r2SCAN predicts that Zn2Cd2Se3Te [Cm, No. 8] has a shortest center-to-vertex distance in the Zn coordination polyhedron of 2.491 Å and a longest Zn bond length in the first coordination shell of 2.598 Å.
PBE predicts that zinc metasilicate (ZnSiO3) [C2/m, No. 12] has a shortest center-to-vertex distance in the Zn coordination polyhedron of 1.922 Å and a longest Zn bond length in the first coordination shell of 2.035 Å.
PBE gives monoclinic zinc tungsten oxide a shortest center-to-vertex distance in the Zn coordination polyhedron of 2.067 Å and a longest Zn bond length in the first coordination shell of 2.264 Å.
PBEsol gives Mg4CdZnO6 (magnesium cadmium zinc oxide) [P2/m, No. 10] a shortest center-to-vertex distance in the Zn coordination polyhedron of 2.181 Å and a longest Zn bond length in the first coordination shell of 2.223 Å.